Calculated properties

MnPtCo<sub>3</sub>Ni<sub>3</sub> in Amm2 (on the lattice of MnFeCo3Ni3) was studied in PBEsol, where its mean distance to the closest neighbouring atom equals 2.425 Å and its ⟨d⟩ from the Pt site to its 12 NNs equals 2.479 Å. Within r2SCAN, NaLaTi2O6 in P4/mmm (-1.6% uniaxial strain along [110]) is found to have a mean ε<sub>trans</sub> of 0.435 %.